r2SCAN meta-GGA predicts that a free-standing 1.3 nm thick (110) film of Al3Sc (Pm-3m) (9 atomic layers, both faces Al-terminated, with 4.2 O atoms/nm² adsorbed in an ordered layer on the top face) has a relaxed interlayer distance between layers 1 and 2 from the top of 1.331 angstrom, a relaxed interlayer distance between layers 2 and 3 from the top of 1.492 angstrom and a relaxed interlayer distance between layers 3 and 4 from the top of 1.479 angstrom.

r²SCAN+rVV10 gives the reaction AlCl3(g) → AlCl2* + Cl* (dissociative adsorption; the two halves go to the two atoms of one dimer) at whichever two nearby dimer atoms give the lowest path (bare Ge and bare Ge) on clean Ge(001) 2×1 (2.56 nm² cell) (remark: the saddle may be that of another motion) a zero-point energy correction to the activation energy from the adsorbed state of -0.01 eV and a ΔE_ZPE of the TS with respect to the separated reactants of 0.02 eV.

r2SCAN meta-GGA gives an O atom (bonded to 2 Ga and 1 Zn; 2.94 Å from the defect) at interstitial H (charge +1; as a hydroxyl; nearest metals Ga at 2.3 Å, Ga at 2.6 Å, In at 2.7 Å, Zn at 3.0 Å and Ga at 3.2 Å) in amorphous In-Ga-Zn oxide (In:Ga:Zn = 1:4:1) (remark: not checked against measurements; a learned potential made the glass; without the cell's charged background, about 0.2 eV higher per unit of positive charge; with the core hole its sign may differ) an initial-state oxygen 1s core-electron binding energy minus its mean value in the film without defects of 0.55 eV and an O 1s BE shift (initial state only, same atom, defective minus pristine) of 0.36 eV.

r²SCAN+rVV10 predicts that the etch step (*Si)2(*SiCl)SiCl + Cl(g) → (*Si)(*SiCl)SiCl2 + *Si• (Cl• breaking the Si-Si back bond) on Si(100)-(2×1) passivated with one Cl per dimer atom (two per dimer) (1.18 nm² cell) (remark: this method missed its lab check on barriers; no saddle was found; semilocal DFT tends to lower or remove radicals' barriers; the barrier from the intact adsorbed state is unknown) has an energy barrier from the start of the reaction path of 0.00 eV.

rev-vdW-DF2 predicts that the band of the rock of CH2 bonded to C and Ir (mixed with the rock of CH3 bonded to C; one mode per cell) at the reacting site before the step ZnEt* → Zn* + Et* (earlier: ZnEt2 dissociates at its bond to Et) on bare Ir(111) (1.0 nm² cell) (remark: such values missed their lab check in r2SCAN+rVV10) has a band position (harmonic approximation) of 647 1/cm.

rev-vdW-DF2 predicts that the band of the rock of CH3 bonded to Al (the lower in wavenumber of 2 such; one mode per cell) at the reacting site after the step AlMe2(OiPr) → AlMe(OiPr)* + Me* on bare Mo(110) (1.1 nm² cell) (remark: such values missed their lab check in r2SCAN+rVV10; the product may have lower forms) has a band position (harmonic approximation) of 603 1/cm.

HSE06 on r²SCAN geometries predicts that interstitial Be at the B core of the 90° Shockley partial in BAs (F-43m) (Burgers vector 1/6⟨112⟩, line along ⟨110⟩, glide plane (111), core structure: glide set, with the double-period reconstruction, one defect per 13.5 Å of line) (remark: the same calculation in r2SCAN missed its lab check in Si; includes the potential of a charged line, which depends on the cell) has a binding energy to the dislocation in charge state +2 (positive = attractive) of 1.71 eV.

DD-PBE0 on r²SCAN geometries predicts that Ir interstitial in a-La2Si2O7 (charge +2, Fermi level at mid-gap, mean over cells' lowest sites) (remark: not checked against measurements; a learned potential made the glass) has an insertion energy relative to an isolated Ir atom of -3.39 eV.

rev-vdW-DF2 predicts that the band of the scissor of NH2 bonded to Mo (one mode per cell) at the reacting site after the step O-MoOCl3* + NH3 → O-MoOCl2(NH2)* + HCl (earlier: MoOCl4 binds at O-H and loses Cl as HCl) on Q³ α-cristobalite SiO2(101) surface (4.9 SiOH nm⁻²) (1.6 nm² cell) (remark: not checked against measurements; the product may have lower forms) has an out-of-plane IR intensity per cell of 0.0 km/mol.

r2SCAN meta-GGA gives an O atom (bonded to 2 In and 1 Ga; 2.85 Å from the defect) at interstitial H (charge -1; as H on metal; nearest metals In at 1.8 Å, Ga at 2.3 Å, In at 2.9 Å, In at 2.9 Å and In at 3.7 Å) in amorphous In-Ga-Zn oxide (In:Ga:Zn = 10:1:1) (remark: not checked against measurements; a learned potential made the glass; usually not the lowest form at this charge; without the cell's charged background, about 0.2 eV higher per unit of positive charge; with the core hole its sign may differ) an initial-state oxygen 1s core-electron binding energy minus its mean value in the film without defects of -0.10 eV and an O 1s BE shift (initial state only, same atom, defective minus pristine) of -0.02 eV.

ωB97M-V//ωB97X-D3(BJ) predicts that the gas-phase dissociation SeMe(NEt2) → SeMe + NEt2 (remark: not checked against measurements) has a BDE(0 K) of 1.95 eV.

G0W0@ωB97X-D3(BJ)//ωB97X-D3(BJ) gives gaseous Nb(OMe)3 (name: trimethoxoniobium) (remark: not checked against measurements) an ionisation energy of occupied level 1, counted from the highest, degenerate levels grouped of 5.7 eV, an ionisation energy of occupied level 2, counted from the highest, degenerate levels grouped of 10.6 eV, an ionisation energy of occupied level 3, counted from the highest, degenerate levels grouped of 11.3 eV, an ionisation energy of occupied level 4, counted from the highest, degenerate levels grouped of 15.3 eV, an ionisation energy of occupied level 5, counted from the highest, degenerate levels grouped of 15.5 eV and an ionisation energy of occupied level 6, counted from the highest, degenerate levels grouped of 15.9 eV.

r²SCAN+rVV10 gives a surface Co atom (bonded to 7 Si, and to Cl of the adsorbate; 0.5 Å below the adsorbate-free surface's top heavy atom; one of 2 alike) beside intact adsorbed MoCl5 on bare CoSi2(111), ending in a Si-Co-Si trilayer (coverage 0.91 per nm²) (remark: at best metastable, as a reacted form is lower) a minimum Co–Si bond length of 2.24 angstrom, a d_max(Co–Si) of 2.39 angstrom and a d(Co–Cl_ads) of 2.44 angstrom.

r²SCAN+rVV10 predicts that polar o-HfO2 (Pca21) with 12.5% La on the cation sublattice in adjacent-site clusters and 3.12% compensating vacancies on the O sublattice (stress-free, Hf28La4O62 cell, uniform polarization reversal through the tetragonal structure) (remark: this method missed its lab check; the polar phase is strongly distorted; real films switch at far lower fields) has an intrinsic coercive field from the maximum slope of the switching path, forward of 5.6 MV/cm and a homogeneous-switching coercive field from the path's steepest slope, backward of 5.6 MV/cm.

transition-state theory on RPBE gives a single Rh adatom on two layers of pseudomorphic Rh on Cu(111) (remark: not checked against measurements; the adatom is partly embedded, or the surface buckles under it; probably depends on the cell's size; the added element's arrangement is assumed; the prefactor is assumed, and may be tenfold off) a single-path hopping rate in the most favorable direction at 25 °C of 6.5e+10 s⁻¹ and a single-path hopping rate in the most favorable direction at 100 °C of 2e+11 s⁻¹.

harmonic transition-state theory on RPBE//rev-vdW-DF2 gives the reaction Rh(CH2CHCH2)(CO)2* + O* → Rh(CH2CHCH2)(CO)* + CO2* on Rh(111) precovered with 7.9 O per nm² (1.01 nm² cell) (remark: the layer rearranges into a higher form than its reference, and a lower one may exist; the search may have missed a lower arrangement of the layer; may be too fast, as any rise to the separated fragments isn't counted) a log10(k_f/s⁻¹) at 200 °C, per site at unit coverages of -1.4, a log10(k_f/s⁻¹) at 300 °C, per site at unit coverages of 1.1 and a log10(k_f/s⁻¹) at 400 °C, per site at unit coverages of 2.9.

r²SCAN+rVV10 gives the reaction Si-O + H2 → Si-H + H-O of one molecule with one Si-O bond in amorphous SiOₓ with x = 1.75 (modelled as Si40O70) (at one 1.63 Å bond picked for a low product, with the attacked Si bonded to 4 O, and the leaving O to 2 Si at an angle of 139° to the bond) (remark: the glass is a bond-switching model) a zero-point energy correction to the pre-reaction complex energy (relative to the free gas and the empty glass) of 0.04 eV, a zero-point vibrational energy (ZPVE) correction to the saddle-point energy relative to the free molecule and the gas-free glass of 0.12 eV and a ΔZPE of reaction (vs. free molecule + bare glass) of 0.24 eV.

TASK on r²SCAN geometries predicts that Zn2SnO4 (P4122) with Ge on 3.12% of the Zn sites (7.7×10²⁰ cm⁻³) (periodic array of neutral dopants, site beside 6 O, at the undoped r2SCAN lattice, site symmetry 2, no spin-orbit coupling) (remark: not checked against measurements; another form is close in energy, and other methods may prefer it) has a ΔE on doping of the lowest split VBM level of -0.480 eV, a Bloch spectral weight of the lowest level of the split VBM of 7 %, a doping shift ΔE_v of the second-lowest-energy component of the split VB edge of 0.001 eV and a Bloch spectral weight of the second level of the split VBM in order of increasing energy of 80 %.

PBEsol ΔSCF on r²SCAN+rVV10 geometries predicts that an I atom (bonded to Si of the surface) of reacted SiH2I2 (split into H2ISi (on N and Si) and I (on Si)) on clean (0001) surface of β-Si3N4 (coverage 0.67 per nm²) (remark: not checked against measurements; the surface is metastable, as it has a lower form; other products may be lower) has an I 3d5/2 core-electron binding energy shift (ΔCEBE) relative to I bound to Si in an isolated SiH2I2 molecule of -1.18 eV.

LC-ωPBE-D3(BJ)/SMD//B3LYP-D4 gives the aqueous cleavage of the Ge-O bond of Ge(GeH3)3-OH (a cluster model of germanium) by OH⁻ (3 further explicit waters, etchant at 1 mol/L, associative path) (remark: this method missed its lab check) a ΔG of the reactant complex vs. separated reactants (25 °C) of 15.4 kJ mol⁻¹, a free energy of the adduct intermediate relative to the isolated reactants at 25 °C of 38.1 kJ mol⁻¹, a ΔG(TS2, Ge–O cleavage + H transfer) vs. separated reactants at 25 °C of 37.7 kJ mol⁻¹ and a ΔG_PC relative to isolated reactants (T = 25 °C) of 13.8 kJ mol⁻¹.

LC-ωPBE-D3(BJ)/SMD//B3LYP-D4 predicts that the wet-etch step in which HF in water breaks the Si-Ge bond of the SiGe cluster model Si(OH)3-Ge(GeH3)3 (3 further explicit waters, etchant at 1 mol/L, associative path) (remark: this method missed its lab check) has a ΔG_PC relative to isolated reactants (T = 25 °C) of -80.8 kJ mol⁻¹.

HSE06 ΔSCF on r²SCAN+rVV10 geometries gives a surface O atom (bonded to H and 2 La; donating an H bond to O; 0.1 Å above the adsorbate-free surface's top heavy atom) beside the adsorbed product of the step O-Zr(NEtMe)3* + H2O → O-Zr(NEtMe)2(OH)* + HNEtMe (earlier: Zr(NEtMe)4 binds at O-H and loses NEtMe as HNEtMe) on hydroxylated hexagonal La2O3(0001) surface at a coverage of 10.0 OH nm⁻² (coverage 0.83 per nm²) (remark: its lab check passed, but had no case like this; one of several forms of this termination; the surface is metastable, as it has a lower form; the substrate's O line converged slowly; the product may have lower forms; a little less sure, as it converged slowly) an E_B(O 1s) − E_B(substrate O 1s) of 1.43 eV.

harmonic transition-state theory on optB88-vdW//rev-vdW-DF2 predicts that the reaction Ru(Me-amd)2(CO)2* → Ru(Me-amd)(CO)2* + Me-amd* on Al-terminated RuAl(100) precovered with 13.6 H per nm² (1.61 nm² cell, Me-amd: N,N'-dimethylacetamidinate) (remark: the same calculation in rev-vdW-DF2 missed its lab check on clean surfaces' barriers; the barrier may be far too high, as the path may not begin at the reactant's lowest pose; DFT didn't follow the whole path; may be too fast, as any rise to the separated fragments isn't counted) has a log10 of the forward rate constant in s⁻¹ at 200 °C of 0.3, a log10 of the forward rate constant in s⁻¹ at 300 °C of 2.5 and a log10 of the forward rate constant in s⁻¹ at 400 °C of 4.0.

transition-state theory on rev-vdW-DF2 with r²SCAN+rVV10's prefactor gives a single Ti atom adsorbed on clean TaC(100) (remark: the same calculation in r2SCAN+rVV10 missed its lab check on barriers; functionals disagree on its spin; only a scale, as the barrier is under 3 kT) a single-path hopping rate in the most favorable direction at 400 °C of 1.3e+11 s⁻¹.